reaction RuH2(PF3)4(g) + 3/2 [Al(CH3)2Cl]2(g) + 1/2 H2(g) → RuAl(s) + 2 Al(CH3)3(g) + 4 PF3(g) + 3 HCl(g) by rev-vdW-DF2 (remark: this method missed its lab check, putting depositions too far uphill) => Gibbs free energy change at 400 °C for gaseous reactants and products each at 1 bar -0.36 eV
reaction Ni(PF₃)₄(g) + Si₂Cl₆(g) + 3 H₂(g) → NiSi₂(s) + 4 PF₃(g) + 6 HCl(g) by RPBE//rev-vdW-DF2 (remark: this method missed its lab check, putting depositions too far uphill) => Gibbs free energy change at 200 °C for gaseous reactants and products each at 1 bar 0.49 eV, Gibbs free energy change at 300 °C for gaseous reactants and products each at 1 bar -0.29 eV